DFT results

Task: estimate the DFT (LDA) result for SnPbTe₂ (P1̄) (remark: doubtful: the gap is so narrow that the bands may be inverted).
Answer: mean electron effective mass 0.18 electron masses